DFT results

Compound & Space group & Theory & Crystal density [g/cm3] & Energy above the convex hull of competing phases [meV atom⁻¹] & Cohesion energy [eV/atom] \\
\hline
orthorhombic Sb$_2$SiO$_5$ & Cmc2$_1$ & r2SCAN & 5.35 & 60 & 4.95 \\
rhombohedral InAs$_3$O$_9$ & R$\bar{3}$m & r2SCAN+rVV10 & 5.70 & -11 & 4.34 \\